Computed values

symmetric Σ5 [001] tilt grain boundary on the (310) plane of CsCl-type RuAl containing Al in place of Ru, 1.18 solute atoms/nm²
functional: r²SCAN
remark: not checked against measurements
segregation energy at the most favorable site relative to the corresponding bulk RuAl site, negative if segregating: -1.10 eV